compound; system; functional; remark; result
pristine W(110); "reaction CH3S* + H2 → MeSH + H* at a full inhibitor layer of methanethiol (bound by MeSH → CH3S* + ½ H2; 8.1 per nm²), 1.48 nm² of surface per supercell"; r2SCAN+rVV10; this method missed its lab check on layers' densities and losses; "adsorbed-product state energy with respect to the isolated reactants 0.50 eV; ΔE_rxn (separated reactants → separated products) 0.77 eV; energy required to desorb the gaseous product 0.27 eV"
amorphous HfO₂ with a surface F density of 6.7 nm⁻²; "reaction MoCl5 → MoCl4* + Cl* at a full inhibitor layer of (dimethylamino)trimethylsilane (bound by SiMe3(NMe2) + F* → C2H6N* + SiC3H9F; 2.5 per nm²), 1.19 nm² of surface per supercell"; HSE06-D3(BJ)//r2SCAN+rVV10; "not checked against measurements; a surface atom is drawn up, over an unknown barrier; one patch of a glass that a learned potential made; the slab has a lower form"; adsorbed-product state energy with respect to the isolated reactants -1.90 eV
bare Mo(110); reaction WCl5 → WCl* + Cl* + Cl* + Cl* + Cl*, 1.12 nm² cell; RPBE//r2SCAN+rVV10; not checked against measurements; adsorbed-product state energy with respect to the isolated reactants -5.58 eV
pristine Cu(110); reaction RuO4 → RuO3* + O*, 1.08 nm² of surface per supercell; rev-vdW-DF2//r2SCAN+rVV10; not checked against measurements; ΔE, separated reactants → adsorbed products, annealed surface -3.66 eV
TiN (100), bare; "reaction RuCpEt(CO)2 → Ru(C5H5)Et(CO)* + CO* (RuCpEt(CO)2 = dicarbonyl(cyclopentadienyl)(ethyl)ruthenium) at a full inhibitor layer of bis(dimethylamino)dimethylsilane (bound by SiMe2(NMe2)2 → SiC4H12N* + C2H6N*; 1.1 per nm²), 1.78 nm² of surface per supercell"; optB88-vdW//r2SCAN+rVV10; "not checked against measurements; its electronic state is in doubt"; adsorbed-product state energy with respect to the isolated reactants 0.18 eV
amorphous SiO₂ film surface with an areal OH density of 4.1/nm²; "reaction O-H* + Y(MeCp)3 → O-Y(MeCp)2* + MeCpH (Y(MeCp)3 = tris(methylcyclopentadienyl)yttrium) at a full inhibitor layer of (dimethylamino)trimethylsilane (bound by SiMe3(NMe2) + H* → SiC3H9* + C2H7N; 2.8 per nm²), 1.45 nm² of surface per supercell"; HSE06-D3(BJ)//r2SCAN+rVV10; "not checked against measurements; a product has no bond to the surface, and might desorb; a spectator ligand has slipped on or left its metal; one patch of a glass that a learned potential made; other bonds change too; the slab has a lower form"; "adsorbed-product state energy with respect to the isolated reactants 1.84 eV; ΔE_rxn (separated reactants → separated products) 2.21 eV"
pristine Si–Co–Si trilayer-terminated CoSi₂(111); "reaction HfCl4 → HfCl3* + Cl* at a full inhibitor layer of (dimethylamino)trimethylsilane (bound by SiMe3(NMe2) → SiC5H14N* + H*; 2.7 per nm²), 1.10 nm² of surface per supercell"; optB88-vdW//r2SCAN+rVV10; "not checked against measurements; a surface atom is drawn up, over an unknown barrier"; adsorbed-product state energy with respect to the isolated reactants 0.31 eV
pristine Ru(0001); "reaction Hf(NMe2)4 → C8H23HfN4* + H* (by C-H scission; Hf(NMe2)4 = tetrakis(dimethylamido)hafnium) at a full inhibitor layer of diethyl disulfide (bound by Et2S2 → 2 C2H5S*; 2.5 per nm²), less one molecule per cell,, 1.57 nm² of surface per supercell"; r2SCAN+rVV10; "not checked against measurements; no path to this product was searched"; adsorbed-product state energy with respect to the isolated reactants -1.89 eV